DFT results

tetragonal InLuOSe<sub>2</sub> in P4/nmm by r²SCAN -> calculated smallest valence-to-conduction band gap at the same k-point 0.977 eV